First-principles data

## rhombohedral GaBAsSb (R3m), +2.4% biaxial strain in (0001), no Poisson relaxation
MACE-MPA-0 (machine-learned potential) results
lowest q = 0 optical phonon frequency ν_opt (minus sign if imaginary): 71.15 1/cm